At the r2SCAN with HSE06 band edges level, H$_\text{i}$ in triclinic GeNa$_4$O$_4$ (space group P-1) shows an unpaired electron count at charge +1 of 0.00, an unpaired electron count at charge 0 of 1 and an unpaired electron count at charge -1 of 0.00. At the r2SCAN+rVV10 with HSE06 band edges level, Zr vacancy in alpha-ZrI2 (space group P21/m) (site 2e at 0.69 0.25 0.0) (remark: further charges may be stable) shows an unpaired electron count at charge 0 of 2 and an unpaired electron count at charge -1 of 1.